crystal, symmetry, system, method, remark, result
CeCo3B2, P6/mmm, +2% biaxial strain in the (0001) plane, PBEsol+SOC, -, density of states within about 0.2 eV of the Fermi level 0.742 states/eV per atom
Gd2CN2O2, P-3m1, +0.75% biaxial strain in the (0001) plane, PET-OMat-S (machine-learned potential), -, volume 14.9 Å³ per atom
Cu3ZnTe4, P-43m, -, SevenNet-l3i5 (machine-learned potential), without LO-TO splitting, top optical phonon 165 cm⁻¹
LiZnSeH, R-3m, -, GGA-PBEsol, -, mean electron mass 0.46 electron masses